{"compound": "clean Ti(0001) surface", "system": "surface Ti atom (bonded to 9 Ti, and to O of the adsorbate; level with the adsorbate-free surface's top heavy atom) beside reacted EtOH (split into C2H5O (on Ti) and H (on Ti)), coverage 0.84 per nm²", "method": "r2SCAN+rVV10", "remark": "other products may be lower", "minimum Ti–Ti bond length [Å]": 2.76, "Ti-Ti bond length (max) [Å]": 2.98, "Ti–O bond length to the adsorbate [Å]": 1.99}